First-principles data

Formula, Space group, Case, Theory, Result
ordered Si0.5Sn0.5, Fmmm, "+1.6% biaxial strain parallel to (010), zero out-of-plane strain", SevenNet-l3i5 (machine-learned potential), ΔE vs. the undeformed cell 6.311 meV per atom; mean in-plane stress (negative in compression) 2.095 GPa
Ca2SSe, R-3m, -0.75% uniaxial strain along [0001], PET-MAD-S 1.6 (machine-learned potential), "ΔE vs. the undeformed cell 0.330 meV per atom; uniaxial stress (+ tensile, − compressive) -0.551 GPa"